Calculations on Ba2CaSeO6 in #225 with DFT-r2SCAN yield a formation energy of -2.4 eV/atom.
With DFT-r2SCAN, we obtain for Ca2ScOsO6 in #14 a formation energy of -2.8 eV/atom.